Task: estimate the r2SCAN + SOC result for tetragonal CrZr₅Sb₂ (space group I4/mcm).
Answer: magnetocrystalline anisotropy coefficient -0.15 MJ/m³ and MCA energy -0.16 meV per magnetic atom

Q: What does r2SCAN + SOC give for Pd2Pt3Ag (space group P-3m1)?
A: The magnetocrystalline anisotropy coefficient is -2.51 MJ/m³ and the MCA energy is -0.48 meV per magnetic atom.

Task: estimate the r2SCAN meta-GGA result for monoclinic La₂O₂(CO₃) (lanthanum oxycarbonate) (space group C2/c) (for T = 300 K).
Answer: lattice thermal conductivity κ_L in the a direction 2.7 W/m-K, κ_lat (b axis) 2.7 W/m-K and phonon thermal conductivity parallel to c 2.8 W/m-K

Task: estimate the r2SCAN meta-GGA result for gold-197 Mössbauer spectra of hexagonal Au₂Ni₃La (space group P6/mmm).
Answer: Au quadrupole splitting -3.48 mm/s, gold electric field gradient (V_zz) -32.8 ×10²¹ V/m² and asymmetry parameter η of the Au EFG tensor 0.00

Q: What does HSE06 + SOC give for rhombohedral ordered Bi₂Te₁.₅S₁.₅ (space group R3m)?
A: The undoped electrical conductivity over relaxation time along the a axis at 300 K is 0.65 ×10¹⁸ per Ω m s, the undoped electrical conductivity over relaxation time along the a axis at 600 K is 1.9 ×10¹⁸ per Ω m s, the ratio of c-axis electrical conductivity to relaxation time at 300 K without doping is 0.25 ×10¹⁸ per Ω m s, the ratio of c-axis electrical conductivity to relaxation time at 600 K without doping is 0.41 ×10¹⁸ per Ω m s and the ratio of c-axis electrical conductivity to relaxation time at 900 K without doping is 0.48 ×10¹⁸ per Ω m s.

Task: estimate the r2SCAN + SOC result for holes in rhombohedral ordered Hg₀.₂Cd₀.₈Se (space group R3m) (remark: The undoped crystal's own electrons and holes change the coefficient by 10 μV/K or more up to 10¹⁸ per cm³ at 600 K and up to 10¹⁹ at 900 K, and the second set's often at heavier doping and lower temperature too. Those values, of which some even have their sign reversed, hang on the gap, and on giving electrons and holes the same relaxation time. r2SCAN usually makes a gap too narrow. HSE06 gives these bands a gap of 0.86 eV).
Answer: maximum PF/τ at 600 K 13 ×10¹⁰ W/(m K² s) and maximum PF/τ at 900 K 26 ×10¹⁰ W/(m K² s)

Task: estimate the r2SCAN meta-GGA result for cubic Os₂Zr₄N (space group Fd3̄m).
Answer: osmium electric field gradient (V_zz) -3.05 ×10²¹ V/m², asymmetry parameter η of the Os EFG tensor 0.00, unsigned quadrupole coupling constant (QCC) of Os 63.4 MHz and highest Os NQR frequency 31.7 MHz

Task: estimate the r2SCAN meta-GGA result for tetragonal CuAg₂AsS₄ (space group I4̄).
Answer: per-axis rms displacement of Ag atoms from equilibrium at 0 K 0.057 angstrom, per-axis rms displacement of Cu atoms from equilibrium at 0 K 0.056 angstrom, per-axis rms displacement of As atoms from equilibrium at 0 K 0.041 angstrom and per-axis rms displacement of S atoms from equilibrium at 0 K 0.055 angstrom